First-principles data

Compound; Symmetry; System; Method; Remark; Result
bare W(110) vs. amorphous Si₃N₄ (4.3 nm⁻² NH₂, 4.3 nm⁻² NH); -; "initial uptake of HfCl4 after the inhibitor 1,2,4-triazole (100 Pa; a full layer wherever it stays), 10 Pa precursor partial pressure"; transition-state theory on r2SCAN+rVV10 (no better than guessing on published processes); "this method missed its lab check on sticking probabilities; first steps on ideal surfaces, not a film's selectivity; one patch of a glass that a learned potential made; the limits are for a further step that takes 1 s or no time; the slab has a lower form; this approach missed its lab check on selectivity; uptake on Si3N4 may be too high; uptake on W(110) may be too high"; "lower limit of log10 of the uptake rate on W(110) over that on Si3N4 (350 °C) -1.7; upper limit of log10 of the uptake rate on W(110) over that on Si3N4 (350 °C) 0.0"
cubic BAs; F-43m; interstitial H next to interstitial H, charge 0, atom: B with 1 H at 1.18 Å and 3 As at 2.03 to 2.04 Å, 1.2 Å from the defect; r2SCAN ΔSCF; such values missed their lab check, which had only other elements; "core-level B 1s binding-energy shift (relative to the perfect crystal) -0.94 eV; initial-state part of the B 1s shift (relative to the perfect crystal) -1.10 eV; final-state (screening) part of the B 1s shift (relative to the perfect crystal) 0.16 eV"
a-InGaZnO₄ (cooling rate 3 K/ps); -; In atom (bonded to 5 O at 2.11 to 2.35 Å), quenched structure 1, no defects; HSE06 on r2SCAN geometries; "such values missed their lab check, which had only other elements; a learned potential made the glass"; quadrupole coupling C_Q of ¹¹⁵In -212 MHz
[AlF₂(OH)(H₂O)₃] in water; -; octahedral, spin multiplicity 1; ωB97M-V/SMD//B3LYP-D4 with 12 explicit outer waters; -; total intrinsic atomic orbital charge on the outer waters 0.09 e
amorphous Si₃N₄, surface groups: 4.3 NH₂/nm² + 4.3 NH/nm²; -; inhibitor layer of 1,2-ethanedithiol (bound by ethanedithiol + NH2* → C2H5S2* + NH3), 1.16 nm² surface unit cell; optB88-vdW//r2SCAN+rVV10; "r2SCAN+rVV10 missed its lab check on layers' densities and losses; one patch of a glass that a learned potential made; the slab has a lower form; this layer may not form"; "reaction energy per added molecule (from 0 to 0.9 per nm²) -0.57 eV; reaction energy per added molecule (from 0.9 to 1.7 per nm²) -0.45 eV; reaction energy per added molecule (from 1.7 to 2.6 per nm²) -0.52 eV; reaction energy per added molecule (from 2.6 to 3.4 per nm²) -0.12 eV; reaction energy per added molecule (from 3.4 to 4.3 per nm²) 0.16 eV"
(Gd, Ta) co-doped anatase TiO₂ (1 Gd_Ti + 1 Ta_Ti in 8 f.u.); -; lowest-energy config. found, stress σ = 0, s.g. P1, ideal anatase axes a ≤ b; DFT-LDA; the same calculation in PBEsol on the r2SCAN+rVV10 structure missed its lab check; "optical permittivity along a 6.21; optical permittivity along b 6.07; optical permittivity along c 5.50"
ruthenium solute at the Σ11[11̄0](113) symmetrical tilt grain boundary in face-centered cubic rhodium; -; area per solute atom of 0.84 nm²; DFT (PBEsol); only its sign in r2SCAN was checked against measurements; Rice-Wang change in the work of separation per solute atom (negative if embrittling) (solute at its most stable site on either fracture surface) 0.00 eV
aminated (001) surface of monoclinic HfO₂, with 3.8 bridging NH₂ and 3.8 bridging OH per nm²; -; etch step *Hf + *NH2 + HBr(g) → *Hf-Br + NH3(g) (HBr turning NH2 into NH3), surface unit cell of 1.06 nm²; HSE06-D3(BJ)//r2SCAN+rVV10; "not checked against measurements; a better way to the gas may need less; no saddle was found; the surface is metastable, as it has a lower form"; overall barrier (largest rise from any state to a later one, desorption included) 1.18 eV